P_Si defect coordinated to 1 Ti and 4 Si at site 2 in plane 2 of Si/a-Ti0.50Si0.50 junction sample 7 by r2SCAN (our DFT code, unrelaxed, k points: 4) => E_seg (bulk → site) -0.56 eV, shift in the Schottky barrier for electrons -0.230 eV
P substituting for Si in atomic plane 2 of the interface between amorphous Ti0.50(Si,Ge)0.50 and Si0.5Ge0.5 (site 1, 4 Si nearest neighbours, sample 3) by HSE06 + spin-orbit coupling => E_seg (bulk → site) -1.08 eV, shift in the Schottky barrier for electrons -0.251 eV
antimony impurity occupying silicon site 1 in plane 2, surrounded by 4 Si, at an amorphous Ti0.50Si0.50 contact on silicon (sample 1) by r2SCAN (VASP, relaxed) => E_seg (bulk → site) -0.7 eV, shift in the Schottky barrier for electrons -0.043 eV, dopant-induced volume change 10.1 Å³
arsenic impurity occupying silicon site 1 in plane 3, surrounded by 4 Si, at an amorphous Ti0.33Si0.67 contact on silicon (sample 4) by HSE06 + spin-orbit coupling => E_seg (bulk → site) -0.77 eV, shift in the Schottky barrier for electrons -0.806 eV
B for Si in plane 1 (site 3, with 4 Ti and 2 Si as neighbours) at a contact of amorphous Ti0.50Si0.50 on Si, sample 7 by HSE06 (VASP, unrelaxed, k points: 2) => E_seg (bulk → site) -0.69 eV, shift in the Schottky barrier for electrons 0.110 eV
B in a void on the film side of the a-Ti0.33(Si,Ge)0.67/Si0.5Ge0.5 interface (sample 4, site 2, neighbors: 1 Ti) by HSE06 (VASP, unrelaxed) => E_seg (bulk → site) -0.53 eV, shift in the Schottky barrier for electrons 0.059 eV
aluminum impurity occupying silicon site 1 in plane 3, surrounded by 4 Si, at an amorphous Ti0.50Si0.50 contact on silicon (sample 2) by r2SCAN (our DFT code, on VASP's structure, k points: 4) => E_seg (bulk → site) -1.11 eV, shift in the Schottky barrier for electrons 0.288 eV
S for Ge in plane 3 (site 3, with 1 Ti, 1 Ge and 2 Si as neighbours) at a contact of amorphous Ti0.62(Si,Ge)0.38 on Si0.5Ge0.5, sample 3 by r2SCAN (our DFT code, on VASP's structure, k points: 4) => E_seg (bulk → site) -2.23 eV, shift in the Schottky barrier for electrons -0.390 eV
C in a void of the film (site 3, with 1 Ti and 3 Si as neighbours) at a contact of amorphous Ti0.50Si0.50 on Si, sample 1 by HSE06 + spin-orbit coupling => E_seg (bulk → site) -0.13 eV, shift in the Schottky barrier for electrons -0.005 eV
S for Si in the film (site 8, with 5 Ti and 4 Si as neighbours) at a contact of amorphous Ti0.50Si0.50 on Si, wide sample 10 by HSE06 + spin-orbit coupling => E_seg (bulk → site) -1.72 eV, shift in the Schottky barrier for electrons 0.018 eV
Ga for Ge in the film (site 15, with 5 Ti, 2 Ge and 2 Si as neighbours) at a contact of amorphous Ti0.50(Si,Ge)0.50 on Si0.5Ge0.5, wide sample 4 by r2SCAN (our DFT code, on VASP's structure, k points: 3) => E_seg (bulk → site) -0.55 eV, shift in the Schottky barrier for electrons -0.002 eV
substitutional Sn on Si site 1 (3 Ti, 2 Ge and 1 Si neighbors) in plane 1 of the amorphous Ti0.62(Si,Ge)0.38/Si0.5Ge0.5 interface (sample 3) by HSE06 + spin-orbit coupling => E_seg (bulk → site) -0.31 eV, shift in the Schottky barrier for electrons -0.110 eV